Calculated properties

An O atom (bonded to 1 In, 2 Ga and 1 Zn; 3.07 Å from the defect) at interstitial H (charge -1; as H on metal; nearest metals Zn at 1.7 Å, In at 1.8 Å, Ga at 2.9 Å, Zn at 3.0 Å and In at 3.2 Å) in glassy InGaZnO4 was studied in r²SCAN (remark: such values missed their lab check; a learned potential made the glass; usually not the lowest form at this charge; includes a lasting rearrangement of the glass), where its NQCC C_Q for ¹⁷O equals -2.44 MHz and its quadrupolar asymmetry equals 0.63.
Within GGA-PBEsol, the band of the Si-O stretch of OH bonded to Si (mixed with the bend of OH bonded to Si; motion of the slab's own bonds; 4 modes per cell) at the reacting site before the step O-H* + Hf(MeCp)2Me(OMe) → O-Hf(MeCp)2(OMe)* + CH4 on α-cristobalite SiO2(101) slab bearing 4.9 single silanols (≡Si-OH) per square nanometer of surface (supercell cross-section 1.6 nm²) (remark: not checked against measurements; rough, from few k-points) is found to have an infrared intensity per cell, sum of the two in-plane polarizations of 610 km/mol.